DFT results

A Si dangling bond (backed by three Si, a centre of the Pb family) with B in place of the Si near the interface of Si4O5N2/Si(001) (depth in Si = 0.9 Å, relative to interface 1) was studied in HISS (remark: one site in one model; the same calculation in HSE06 missed its lab check), where its energy of the 0/-1 charge transition level above the valence-band maximum of silicon equals 1.00 eV.
Within r2SCAN, polar orthorhombic (Pca21) HfO2 with Al on 6.25% of the cation sites and Nb on 6.25% of the cation sites ((001) film at 0% biaxial strain, one quasi-random Hf28Al2Nb2O64 cell, uniform polarization reversal through the tetragonal structure) (remark: not checked against measurements; the tetragonal structure is distorted) is found to have a total energy change on polarization reversal with the dopant configuration frozen of 2.8 meV per formula unit and a spontaneous polarisation along c, taken as half the switched charge of 46.1 μC cm⁻².
A substrate-free layer, 1.13 nm thick, parallel to the (110) plane of CoSi2 in Fm-3m, cubic (6 atomic planes, ordered array of 5 H adatoms per nm² on the upper surface, at 300 K, current flow in the [1-10] direction, resolved by projecting onto atom-centered spheres) was studied in r2SCAN, where its G_layer/G_total (ballistic, layer 6 from the top, Co/Si) equals 22.8 %.
Within r2SCAN, Ce on Ti's site in Pb2ZrTiO6 in R3m (remark: this charge state isn't settled) is found to have a nearest-neighbour Ce–O distance, charge state 0 of 2.15 Å, a magnitude of the Ce displacement from its lattice site for defect charge 0 of 0.04 Å, a nearest-neighbour Ce–O distance, charge state -1 of 2.22 Å and a magnitude of the Ce displacement from its lattice site for defect charge -1 of 0.02 Å.